Calculated properties

- BaAg2Ga (space group R-3m), (11-20) surface, 9.1 Å film: MACE-MPA-0 (machine-learned potential) surface energy γ 0.58 J/m2
- TaW2 (space group Fmmm): PBEsol ΔE_f -0.07 eV atom⁻¹
- monoclinic SnZrS4 (space group P2/m), freestanding sheet, 4L: r2SCAN EA 6.44 eV
- SnGe (space group R-3m), (11-20) surface, 4.3 Å film, hydrogen-capped: r2SCAN EA 3.33 eV
- W2MoTeO12 (space group P1): PBEsol atomic volume 13.3 Å^3/atom
- rhombohedral GaIn4P3As2(11-20) slab (space group R3m), 8.3 Å thick film: PBEsol average distance from each atom to its closest neighbor 2.501 angstrom, film thickness (nucleus to nucleus) 7.155 angstrom, smallest interatomic separation 2.349 angstrom
- tetragonal Bi3AlGa2 (space group I-4m2): PBE (remark: doubtful) N(E) within ~0.2 eV of E_F 0.058 states/eV per atom
- Al2ZnO4 spinel, neutral vacant oxygen site (Va_O), 28-atom supercell, elemental reference states: PBE ΔE_f 5.64 eV
- monoclinic BaNCSCl(010) slab (space group P21/m), 4.6 Å thick film: PBEsol theoretical band gap 4.14 eV
- cubic Zn3Na2Te4 (space group P-43m): PW91 conduction-band effective mass 0.10 m_0
- WC-type MoP(11-20) slab, 8.0 Å thick film: LDA surface energy γ 2.87 J/m2
- orthorhombic Ta2Se5 (space group Pbam), neutral vacant selenium site (Va_Se) (site 1 of 3), calculated in a cell of 28 atoms: PBEsol (remark: doubtful) total spin magnetic moment of the cell 0.363 μ_B, maximum site-projected spin moment 0.051 μ_B